Mg3ScRu2Ir2Zn4 (Cm, monoclinic) was studied in r2SCAN, where its DOS near EF (about ±0.4 eV) equals 0.488 states/eV per atom and its formation energy referenced to the Amm2 phases of Mg2RuIrZn2 and Sc2RuIrZn2 equals -19.27 meV atom⁻¹.
A Sn atom occupying a Bi lattice site (site 2 of 2) in CuBi4Te7 (P-3m1, trigonal) (1 out of 12) was studied in r2SCAN+D3(BJ), where its DOS near EF (about ±0.4 eV) equals 0.464 states/eV per atom.